According to r2SCAN+rVV10, the cesium sodium gold fluoride Cs2NaAuF6 (space group P4/mmm, no. 123) has a volume of 17.8 A^3/atom.
At the r2SCAN+U level, the potassium copper iron oxide K2CuFeO4 (space group R-3m, no. 166) shows a volume of 12.2 A^3/atom.